DFT results

HSE06 hybrid DFT predicts that the point defect Va_Pb^0 (site 2 of 4) in Pb7SnSe8 (space group P-1) (32 atoms per supercell) has an average outward breathing displacement of the defect's nearest neighbours of 0.098 Å and a maximum change in position of a host atom of 0.337 Å.

rVV10 gives a sheet of WSTe (space group Pmma) (2 layers) an EA of 4.00 eV.

HISS gives a freestanding sheet of YFeF6 (space group C2/m) (2-layer stack) a largest on-site spin moment of 4.281 μ_B.

GAM predicts that P substituting for Te (site 3 of 3) in a sheet of Sb4STe5 (1 in 10) (remark: doubtful) has an E_vac − EF of 4.94 eV.